* TaIr$_{7}$ intermetallic (space group P4/mmm, tetragonal): r2SCAN meta-GGA formation energy from the elements -0.31 eV per atom
* AlTiAsO$_{6}$ (space group P312, trigonal): HSE06 hybrid DFT formation energy from the elements -2.36 eV per atom
* Na2Mg2NiGa4Al18Ti2O41 (space group C2/m): r2SCAN meta-GGA formation energy from the elements -3.00 eV per atom
* Ba4ScZr2TaO12 (space group I4/mmm): r2SCAN meta-GGA formation energy from the elements -3.54 eV per atom
* potassium lithium silicide (K$_{27}$Li$_{5}$Si$_{32}$) (space group R3, rhombohedral), treated as non-magnetic: r2SCAN+rVV10 formation energy from the elements -0.16 eV per atom
* RuTaO4 (space group P-421m): r2SCAN meta-GGA formation energy from the elements -2.24 eV per atom
* Pd$_{2}$Pt$_{3}$Al$_{2}$ intermetallic (space group Ibam, orthorhombic): r2SCAN meta-GGA formation energy from the elements -0.76 eV per atom
* Y$_{2}$Cu$_{5}$Be$_{2}$Al$_{3}$ intermetallic (space group C2/m, monoclinic): r2SCAN meta-GGA formation energy from the elements -0.38 eV per atom
* KSr3SbO6 (space group C2/c): r2SCAN meta-GGA formation energy from the elements -2.49 eV per atom
* Ni$_{12}$Cu$_{5}$Zn$_{5}$InTe$_{2}$ (space group P4/mmm, tetragonal): r2SCAN meta-GGA formation energy from the elements -0.11 eV per atom
* CaNi (space group Cmcm): r2SCAN meta-GGA formation energy from the elements -0.07 eV per atom
* Cs$_{2}$Ba$_{4}$Ag$_{2}$Au$_{21}$ intermetallic (space group C2/m, monoclinic): r2SCAN+rVV10 formation energy from the elements -0.39 eV per atom
* AgCuInGaS$_{4}$ (space group I-4, tetragonal): r2SCAN+rVV10 formation energy from the elements -0.63 eV per atom
* Tb5Ag2Sb (space group Fmmm): r2SCAN+rVV10 formation energy from the elements -0.48 eV per atom
* sodium niobium oxide (NaNbO$_{2}$) (space group P6$_{3}$/mmc, hexagonal): r2SCAN meta-GGA formation energy from the elements -2.47 eV per atom
* barium copper thorium sulfide (BaCu$_{2}$ThS$_{4}$) (space group C2/m, monoclinic): r2SCAN meta-GGA formation energy from the elements -1.61 eV per atom
* Na7Pr16CuGeRu7O48 (space group P-1): r2SCAN meta-GGA formation energy from the elements -2.58 eV per atom
* Ga2TiO5 (space group Cmcm): HSE06 hybrid DFT formation energy from the elements -2.39 eV per atom
* InSb$_{3}$(PO$_{4}$)$_{6}$ (space group Pc, monoclinic): HSE06 hybrid DFT formation energy from the elements -1.98 eV per atom
* Ca$_{2}$TaRu$_{2}$ intermetallic (space group I4/mmm, tetragonal): r2SCAN meta-GGA formation energy from the elements -0.17 eV per atom
* hafnium zirconium oxide (Hf$_{2}$Zr$_{2}$O) (space group P4/mmm, tetragonal): r2SCAN meta-GGA formation energy from the elements -1.17 eV per atom
* manganese tungsten nitride (Mn$_{3}$WN$_{4}$) (space group Pmn2$_{1}$, orthorhombic): r2SCAN meta-GGA formation energy from the elements -0.63 eV per atom
* calcium cadmium sulfide (CaCd$_{3}$S$_{4}$) (space group Pmn2$_{1}$, orthorhombic): r2SCAN+rVV10 formation energy from the elements -1.12 eV per atom
* Sr2Cu2MgTiS6 (space group P21/c): r2SCAN+rVV10 formation energy from the elements -1.57 eV per atom
* strontium lanthanum aluminum oxide (SrLa$_{2}$Al$_{3}$O$_{9}$) (space group P-3m1, trigonal): r2SCAN meta-GGA formation energy from the elements -3.38 eV per atom
* scandium hafnium titanium nitride (ScHf$_{4}$Ti$_{4}$N$_{11}$) (space group C2/m, monoclinic): r2SCAN meta-GGA formation energy from the elements -1.85 eV per atom
* Mg4W3O12(O2) (space group C2/c): r2SCAN+U formation energy from the elements -2.43 eV per atom
* NaCl-type indium monotelluride: r2SCAN meta-GGA formation energy from the elements -0.39 eV per atom; vs experiment: InTe (I4/mcm): formation enthalpy -0.373 eV/atom (298 K)
* Zr$_{5}$CSb$_{3}$ (space group P6$_{3}$/mcm, hexagonal): DFT (PBEsol) formation energy from the elements -0.87 eV per atom
* CsCd$_{2}$AsTe (space group P4/mmm, tetragonal): r2SCAN+rVV10 formation energy from the elements -0.65 eV per atom
* nickel copper carbide (Ni$_{5}$Cu$_{10}$C$_{2}$) (space group P-3m1, trigonal): r2SCAN meta-GGA formation energy from the elements 0.09 eV per atom
* Ca2MgTeSe2 (space group Immm): r2SCAN meta-GGA formation energy from the elements -1.84 eV per atom